crystal & case & functional & remark & result \\
\hline
gaseous MgI(NH2) & name: amidoiodomagnesium & CCSD(T)//ωB97X-D3(BJ) & not checked against measurements & ionisation energy (vertical) 9.05 eV; adiabatic IE 8.84 eV; E(neutral) − E(anion) with both at the neutral equilibrium geometry 0.23 eV; electron affinity E(optimized neutral) − E(optimized anion) 0.79 eV; anion vertical detachment energy 1.49 eV \\
gaseous InMe(OiPr) & name: isopropoxo(methyl)indium & B2GP-PLYP-D3(BJ)//ωB97X-D3(BJ) & not checked against measurements & ionisation energy (vertical) 7.22 eV; adiabatic IE 6.32 eV; E(neutral) − E(anion) with both at the neutral equilibrium geometry 1.29 eV; electron affinity E(optimized neutral) − E(optimized anion) 1.75 eV; anion vertical detachment energy 2.08 eV \\
gaseous HfI & name: hafnium monoiodide & B2GP-PLYP-D3(BJ)//ωB97X-D3(BJ) & not checked against measurements; includes a large, rough spin-orbit shift; spin-contaminated & ionisation energy (vertical) 6.79 eV; adiabatic IE 6.75 eV \\
gaseous BCl2(OMe) & name: dichloro(methoxy)borane & ωB97M-V//ωB97X-D3(BJ) & not checked against measurements & ionisation energy (vertical) 11.47 eV; adiabatic IE 10.96 eV \\
gaseous LaBr & name: lanthanum monobromide & r2SCAN-D4//ωB97X-D3(BJ) & a ground state's spin is unsure; not a one-electron transition, so may not be a spectrum's first strong band & ionisation energy (vertical) 5.73 eV \\
gaseous SiMe3(NCO) & name: (isocyanato)trimethylsilane & CCSD(T)//ωB97X-D3(BJ) & not checked against measurements & ionisation energy (vertical) 10.47 eV; adiabatic IE 9.78 eV \\
gaseous SiMe2Br & name: bromodimethylsilicon & PBE0-D3(BJ)//ωB97X-D3(BJ) & not checked against measurements & ionisation energy (vertical) 7.82 eV; adiabatic IE 6.73 eV; E(neutral) − E(anion) with both at the neutral equilibrium geometry 0.76 eV; electron affinity E(optimized neutral) − E(optimized anion) 1.50 eV; anion vertical detachment energy 2.18 eV \\
gaseous V(OMe)2 & name: dimethoxovanadium & ωB97M-V//ωB97X-D3(BJ) & not checked against measurements & ionisation energy (vertical) 7.27 eV; adiabatic IE 7.09 eV; E(neutral) − E(anion) with both at the neutral equilibrium geometry 0.30 eV; electron affinity E(optimized neutral) − E(optimized anion) 0.37 eV; anion vertical detachment energy 0.36 eV \\
gaseous InBr3(NCMe) & name: (acetonitrile)tribromoindium & r2SCAN-D4//ωB97X-D3(BJ) & not checked against measurements & ionisation energy (vertical) 9.16 eV; adiabatic IE 8.95 eV; E(neutral) − E(anion) with both at the neutral equilibrium geometry 0.43 eV; AEA to a weakly bound anionic complex of fragments 2.14 eV; E(neutral) − E(anion) at the optimised anion geometry (weakly bound fragments) 3.82 eV \\
gaseous TiCpMe3 & name: (cyclopentadienyl)trimethyltitanium & B2GP-PLYP-D3(BJ)//ωB97X-D3(BJ) & not checked against measurements & ionisation energy (vertical) 9.10 eV; adiabatic ionization energy (AIE) including structural rearrangement of the cation 6.47 eV; E(neutral) − E(anion) with both at the neutral equilibrium geometry -0.02 eV; electron affinity E(optimized neutral) − E(optimized anion) 0.51 eV; anion vertical detachment energy 0.80 eV \\
gaseous TaF2 & name: tantalum difluoride & CCSD(T)//ωB97X-D3(BJ) & not checked against measurements; a ground state's spin is unsure & ionisation energy (vertical) 8.46 eV; adiabatic IE 8.11 eV; E(neutral) − E(anion) with both at the neutral equilibrium geometry 1.45 eV; electron affinity E(optimized neutral) − E(optimized anion) 1.46 eV; anion vertical detachment energy 1.51 eV \\
gaseous CoI(CO)3 & name: tricarbonyliodocobalt & PBE0-D3(BJ)//ωB97X-D3(BJ) & not checked against measurements; a ground state's spin is unsure & ionisation energy (vertical) 8.45 eV; adiabatic IE 8.30 eV; electron affinity E(optimized neutral) − E(optimized anion) 2.15 eV \\